First-principles data

* GaHg₂CuTe₄(010) in Pmn2₁: r²SCAN+rVV10 VBM depth below vacuum 4.8 eV
* ThLa₂O₄Te in P4/mmm: DD-r²SCANH with spin-orbit coupling DD-r²SCANH E_g(min. direct) − E_g(fundamental) 0.05 eV
* PtS₂O₈ in P3̄: optB86b-vdW net magnetization 0.0 Bohr magnetons per atom
* Ga2Ge2O7 in P2/m: r²SCAN K_0 199 GPa